formula  case  method  remark  ECoN in cation layer 1 from the surface (mean of both sides)  ECoN in cation layer 2 from the surface (mean of both sides)  ECoN in cation layer 3 from the surface (mean of both sides)
free-standing (100) film of 5 cation layers cut from body-centred tetragonal (P42/mnm) AlN  hkl relative to a 5.3 Å × 5.3 Å × 3.1 Å cell, unpassivated  r²SCAN+rVV10  not checked against measurements  3.4  3.9  4.0